DFT-r2SCAN predicts that delta′-dititanium nitride (I4$_{1}$/amd) has a net magnetization of 0.00 μ_B/atom.